{"compound": "amorphous oxide with a metal composition of In:Ga:Zn = 4:2:3", "system": "O atom (bonded to 2 In and 1 Ga; 2.79 Å from the defect) at interstitial H (charge -1; as H on metal; nearest metals In at 1.8 Å, Zn at 2.3 Å, In at 2.8 Å, Zn at 3.0 Å and Zn at 3.1 Å)", "method": "HSE06 on r2SCAN geometries", "remark": "such values missed their lab check; a learned potential made the glass; usually not the lowest form at this charge", "quadrupole coupling C_Q of ¹⁷O [MHz]": 4.72}